{"compound": "In2Ga2Se3Te", "space_group": "No. 6", "system": "two-dimensional crystal, 3 ML", "method": "HISS", "calculated band gap [eV]": 1.65}
{"compound": "HfRh2Zn", "space_group": "P4/mmm", "system": "neutral Rh vacancy, 32-atom cell, from the pure elements", "method": "GGA-PBEsol", "defect formation energy [eV]": 2.86}